First-principles data

Within rev-vdW-DF2, Ni(tmeda)Cl adsorbed on Al/Ni-terminated NiAl(110) (tmeda: tetramethylethylenediamine) (remark: some starts fell apart, so it may be short-lived) is found to have a nickel–nitrogen bond length in the adsorbate of 2.06 Å and a nickel–chlorine bond length in the adsorbate of 2.24 Å.